KAgCd2Cl6 (C2/c) by r²SCAN+rVV10 => closest Cd–Cl contact distance 2.45 Å, closest Ag–Cl contact distance 2.47 Å, closest K–Cl contact distance 3.02 Å
Hf2ZrRu5B2 (P4/mbm) by DFT-r2SCAN => closest Ru–B contact distance 2.21 Å, closest Zr–Ru contact distance 2.70 Å, closest Hf–B contact distance 2.72 Å